Calculated properties

Calculations on RuO4 adsorbed on a full inhibitor layer of CF3COOH (bound by CF3COOH + OH* → C2O2F3* + H2O; 3.4 per nm²), less one molecule per cell, on a-SiO$_2$ (4.1 OH/nm²) (1.45 nm² supercell) with transition-state theory on ωB97M-V//r2SCAN+rVV10 (remark: not checked against measurements; one patch of a glass that a learned potential made; the slab has a lower form; with estimated vibrations) yield a molecular desorption activation energy from the local Arrhenius slope at 250 °C of 0.37 eV, a log10(k$_{des}$/s⁻¹) for molecular desorption at 150 °C of 11.0, a log10(k$_{des}$/s⁻¹) for molecular desorption at 250 °C of 11.8 and a log10(k$_{des}$/s⁻¹) for molecular desorption at 350 °C of 12.4.